| formula | space group | functional | remark | formation enthalpy [eV/atom] |
|---|---|---|---|---|
| cubic PtRhNb6 | Pm-3 | SG4 | - | -0.36 |
| trigonal TlAgGeF6 | P312 | SevenNet-l3i5 (machine-learned potential) | - | -2.10 |
| monoclinic BiSbTe2S | P2/m | HSE06+D3(BJ) | - | -0.28 |
| CuHg2GaS4 | I-42m | LAK | doubtful: it includes the strain energy of another functional's geometry | -0.41 |
| monoclinic NiIr2Co2 | Cm | hybrid DFT (HSE06) | - | -0.09 |
| monoclinic ordered ZnSiSb0.5As1.5 | C2 | DFT (PBEsol) | - | -0.10 |
| ScPd2Au | P4/mmm | DFT (LDA) | - | -0.90 |
| tetragonal CuY2La | P4mm | DFT (PBEsol) | - | -0.04 |